Computed values

amorphous 2:2:1 indium-gallium-zinc oxide, O atom (bonded to 2 Ga and 1 Zn; 2.74 Å from the defect) at interstitial H (charge -1; as H on metal; nearest metals Ga at 1.7 Å, Zn at 1.8 Å, Zn at 2.7 Å, Ga at 3.0 Å and Ga at 3.1 Å) by HSE06 on r²SCAN geometries (remark: such values missed their lab check; a learned potential made the glass; usually not the lowest form at this charge) -> quadrupole coupling C_Q of ¹⁷O 5.04 MHz
B_Al substitutional defect at the 180° DW on (10-10) in wz-AlN, the zigzag inversion boundary IDB*, at +2% biaxial strain across the polar axis, charge 0, one defect per 93 Å² of wall by PBEsol on r²SCAN+rVV10 geometries (remark: not checked against measurements) -> binding energy to the wall (positive if they attract) 0.076 eV, size of its energy difference between the two domains 0.000 eV
baddeleyite-type HfO$_2$, rhenium at the hafnium position, net spin 2 μB at charge -1 and 3 μB at charge -2 by r2SCAN (remark: one charge is never the lowest (negative U); the spin is unsure; this method missed its lab check) -> transition level above valence band (-1/-2) 4.33 eV, transition level below conduction band (-1/-2) 0.26 eV
cassiterite (SnO$_2$), bismuth at the tin position by HSE06 (remark: this charge state isn't settled) -> distance from the Bi atom to its nearest neighbour, O (charge +1) 2.07 Å, displacement of the Bi atom from the lattice site (charge +1) 0.00 Å, distance from the Bi atom to its nearest neighbour, O (charge -1) 2.23 Å, displacement of the Bi atom from the lattice site (charge -1) 0.00 Å
non-crystalline Ga$_2$O$_3$, H atom (of a hydroxyl; nearest O at 0.985 and 1.79 Å; its O has Ga at 1.85 Å (which has 4 O), Ga at 2.16 Å (5 O)) at an O vacancy holding two H (charge +2; as one H on metal and a hydroxyl; the missing O was bonded to 3 Ga; nearest metals Ga at 1.8 Å, Ga at 1.8 Å, Ga at 2.6 Å, Ga at 3.1 Å and Ga at 3.5 Å) by HSE06 on r²SCAN geometries (remark: such values missed their lab check, which had only other elements; a learned potential made the glass) -> quadrupole coupling C_Q of ²H 0.230 MHz, field-gradient asymmetry η 0.11
the gas-phase dissociative electron attachment e⁻ + SiMe3(O2CH) → SiMe2(O2CH)⁻ (rearranged) + CH3 by B2GP-PLYP-D3(BJ)//ωB97X-D3(BJ) (remark: not checked against measurements) -> thermochemical threshold energy at 0 K 2.48 eV
amorphous 3:1:1 indium-gallium-zinc oxide, H atom (neighbours Ga at 1.59 Å (which has 3 O), In at 2.15 Å (5 O); nearest O at 2.57 and 2.73 Å) at an O vacancy holding one H (charge -1; as H on metal; the missing O was bonded to 2 In and 1 Ga; nearest metals Ga at 1.9 Å, In at 2.2 Å, In at 2.5 Å, In at 3.5 Å and In at 3.7 Å) by LAK on r²SCAN geometries (remark: such values missed their lab check, which had only other elements; a learned potential made the glass; it may ionize in a larger cell; metals trap two of the electrons, and in HSE06 such forms are almost never as stable as charge +1) -> quadrupole coupling C_Q of ²H 0.085 MHz, field-gradient asymmetry η 0.08
the gas-phase dissociation CaMe2 → CaMe + CH3 by ωB97M-V//ωB97X-D3(BJ) (remark: not checked against measurements) -> bond dissociation energy at 0 K 2.26 eV